Within r2SCAN on r2SCAN+rVV10 geometries, a surface Hf atom (bonded to 5 O, and to O of the adsorbate; 1.5 Å below the adsorbate-free surface's top heavy atom) beside intact adsorbed MeCHO on hydroxylated monoclinic HfO2(-111), with 2.3 terminal OH and 2.3 bridging OH per nm² (coverage 0.76 per nm²) (remark: a bond of the surface opens) is found to have a ground-state Bader charge of Hf of 2.67 e and a final-state Bader charge of Hf, including the core-hole charge of 2.83 e.